{"formula": "tetragonal GaAl2BN4", "sg": "No. 82", "case": "at 2 GPa", "xc": "r²SCAN", "lowest zone-centre optic mode frequency (negative when imaginary) [cm^-1]": 290.3, "orientation-averaged phonon thermal conductivity at 300 K [W/(m·K)]": 77.96, "in-plane (⊥ c) lattice thermal conductivity at 300 K [W/(m·K)]": 81.48, "c-axis κ_lat at 300 K [W/(m·K)]": 70.90, "directionally averaged lattice thermal conductivity at 300 K without isotope scattering [W/(m·K)]": 83.05}
{"formula": "Na2CaPbBr6", "sg": "R3", "xc": "PET-OMAD-S (machine-learned potential)", "lowest zone-centre optic mode frequency (negative when imaginary) [cm^-1]": 43.15}
{"formula": "orthorhombic Sr2IrO3", "sg": "No. 71", "case": "in the unit cell of Ba2IrO3", "xc": "HSE06", "lowest zone-centre optic mode frequency (negative when imaginary) [cm^-1]": 20.51}
{"formula": "Cd3S2Se", "sg": "Immm", "case": "at 1.5 GPa", "xc": "CHGNet 0.3.0 (machine-learned potential)", "lowest zone-centre optic mode frequency (negative when imaginary) [cm^-1]": -56.67}
{"formula": "orthorhombic SrCaSn2O6", "sg": "No. 26", "case": "in the unit cell of SrCaPb2O6", "xc": "PBEsol", "lowest zone-centre optic mode frequency (negative when imaginary) [cm^-1]": 83.52, "relative permittivity εr (electronic contribution, averaged over directions)": 4.944, "directionally averaged long-wavelength refractive index": 2.224}
{"formula": "trigonal ordered In0.25Al0.75As", "sg": "No. 156", "xc": "r²SCAN", "lowest zone-centre optic mode frequency (negative when imaginary) [cm^-1]": 46.27}
{"formula": "monoclinic SnPb2SiO8", "sg": "No. 12", "xc": "PBEsol", "lowest zone-centre optic mode frequency (negative when imaginary) [cm^-1]": 64.24}
{"formula": "trigonal Ta2Fe", "sg": "No. 164", "case": "at 2.5 GPa", "xc": "r²SCAN", "lowest zone-centre optic mode frequency (negative when imaginary) [cm^-1]": 135.4}